Computed values

* Al1 Ir1 (Pm-3m), Ar diffusing interstitially, highest saddle point along the three-dimensional migration path, Ar adjacent to 4 Al and 2 Ir: DFT (r2SCAN) (remark: the real crystal is probably full of vacancies, unlike this ideal one) shortest argon-aluminum distance 2.14 Å, shortest argon-iridium distance 2.17 Å, distance from Ar to the nearest ideal Ir lattice site 1.57 Å, site-to-site distance d for the Ar jump 1.05 Å